Formula & Case & Theory & Remark & Largest adsorption-induced change in C-H bond length [Å] \\
\hline
MgCp2 adsorbed on bare C54-TiSi2(001) & coverage 0.64 per nm², intact & r2SCAN+rVV10 & partly dissociated, with a bond stretched by over 18%; the thin slab distorts; the surface is metastable, as it has a lower form & 0.015 \\
AlMe2Cl on the clean, unpassivated Cu$_2$O(111) surface & coverage 0.81 per nm², intact & r2SCAN+rVV10 & the surface is metastable, as it has a lower form; at best metastable, as a reacted form is lower in r2SCAN+rVV10 & 0.029 \\
Hf(MeCp)2Me(OMe) adsorbed on bare Mo(110) & coverage 0.65 per nm², intact & r2SCAN+rVV10 & partly dissociated, with a bond stretched by over 18%; at best metastable, as a reacted form is lower in r2SCAN+rVV10 & 0.070 \\